First-principles data

At the PBE+D3(BJ) level, a sheet of Sb2SeTe2 (R3m, no. 160) (2 monolayers) (remark: doubtful) shows an E_vac − E_CBM of 4.91 eV.